the reaction Nb(CH3)3Cl2* → Nb(CH3)2Cl2* + CH3* on Si-terminated NbSi2(10-12) precovered with 6.5 CH3 per nm², 1.53 nm² cell; harmonic transition-state theory on optB88-vdW//rev-vdW-DF2 (remark: the same calculation in rev-vdW-DF2 missed its lab check on clean surfaces' barriers; the surface itself rearranges; the barrier may be far too high, as the path may not begin at the reactant's lowest pose; the saddle has no imaginary mode on a rigid slab; the layer rearranges into a higher form than its reference, and a lower one may exist; may include a further rebuilding of the surface; may be too fast, as any rise to the separated fragments isn't counted); log10 of the forward rate constant in s⁻¹ at 200 °C -11.4; log10 of the forward rate constant in s⁻¹ at 300 °C -8.1; log10 of the forward rate constant in s⁻¹ at 400 °C -5.8
reaction Pt(CH3)3(Cp)* → Pt(cyclo[CCHCHCHCH])(CH3)3* + H* on Si-terminated PtSi(011) (axes b < a < c) precovered with 3.8 CH3 per nm², slab cell with a surface area of 1.58 nm²; harmonic transition-state theory on r2SCAN+rVV10//rev-vdW-DF2 (remark: the same calculation in rev-vdW-DF2 missed its lab check on clean surfaces' barriers; may be too fast, as any rise to the separated fragments isn't counted); log10 of the forward rate constant in s⁻¹ at 200 °C 2.5; log10 of the forward rate constant in s⁻¹ at 300 °C 4.5; log10 of the forward rate constant in s⁻¹ at 400 °C 6.0; common logarithm of the reaction probability per surface collision from the gas phase at 300 °C, layer blocking not included 0.0
bond scission in SiH2I2* giving SiH2I* + I* on Si-terminated tetragonal WSi2(112) after adsorption of an additional 14.5 Si atoms nm⁻², slab cell with a surface area of 1.24 nm²; harmonic transition-state theory on rev-vdW-DF2 (remark: this method missed its lab check on clean surfaces' barriers; the surface itself rearranges; the layer rearranges into a lower form than its reference; an adsorbed state may be short-lived; the barrier may be far too high, as the path may not begin at the reactant's lowest pose; the search may have missed a lower arrangement of the layer); log10 of the forward rate constant in s⁻¹ at 200 °C 8.6; log10 of the forward rate constant in s⁻¹ at 300 °C 9.3; log10 of the forward rate constant in s⁻¹ at 400 °C 9.7
the reaction AlHF2* → AlF2* + H* on Al-terminated Ni2Al3(10-11); harmonic transition-state theory on r2SCAN+rVV10//rev-vdW-DF2 (remark: the same calculation in rev-vdW-DF2 missed its lab check on barriers); log10 of the forward rate constant in s⁻¹ at 200 °C 7.3; log10 of the forward rate constant in s⁻¹ at 300 °C 8.3; log10 of the forward rate constant in s⁻¹ at 400 °C 9.1; 300 °C reverse rate constant per site at unit coverages, log10(k/s⁻¹) 10.5; reactive sticking coefficient at 300 °C (log10) 0.0
conversion of surface-bound O3 to surface-bound O2 and one O adatom on Ir(111) with acac preadsorbed at an areal density of 1.9 nm⁻², 1.61 nm² cell, acac: acetylacetonate; harmonic transition-state theory on r2SCAN+rVV10//rev-vdW-DF2 (remark: the same calculation in rev-vdW-DF2 missed its lab check on clean surfaces' barriers; an adsorbed state may be short-lived; it may split as it lands; no saddle was found on the path); log10 of the forward rate constant in s⁻¹ at 200 °C 13.0; log10 of the forward rate constant in s⁻¹ at 300 °C 13.1; log10 of the forward rate constant in s⁻¹ at 400 °C 13.1
Co(cyclo-CCHCHCHCH)* → Co* + cyclo-CCHCHCHCH* on Co(0001); harmonic transition-state theory on rev-vdW-DF2 (remark: this method missed its lab check on barriers; an adsorbate's ring lies on the surface, and has nearly left its metal; the saddle has no imaginary mode on a rigid slab); log10 of the forward rate constant in s⁻¹ at 200 °C 4.8; log10 of the forward rate constant in s⁻¹ at 300 °C 6.1; log10 of the forward rate constant in s⁻¹ at 400 °C 7.1
the reaction Al(Me-amd)(CH3)2* → Al(CH3)2* + Me-amd* on Al/Cu-terminated η2-CuAl(001) (axes b < c < a), Me-amd: N,N'-dimethylacetamidinate; harmonic transition-state theory on rev-vdW-DF2 (remark: this method missed its lab check on barriers; no saddle was found on the path); log10 of the forward rate constant in s⁻¹ at 200 °C 10.6; log10 of the forward rate constant in s⁻¹ at 300 °C 11.4; log10 of the forward rate constant in s⁻¹ at 400 °C 11.9; 300 °C reverse rate constant per site at unit coverages, log10(k/s⁻¹) 9.5; reactive sticking coefficient at 300 °C (log10) 0.0
reaction SiH2Cl2* → SiHCl2* + H* on Ni-terminated δ-Ni2Si(100) (axes b < a < c) precovered with 2.9 PF3 per nm², slab cell with a surface area of 1.05 nm²; harmonic transition-state theory on rev-vdW-DF2 (remark: this method missed its lab check on clean surfaces' barriers; the layer rearranges into a higher form than its reference, and a lower one may exist; it may split as it lands); log10 of the forward rate constant in s⁻¹ at 200 °C 12.9; log10 of the forward rate constant in s⁻¹ at 300 °C 13.0; log10 of the forward rate constant in s⁻¹ at 400 °C 13.0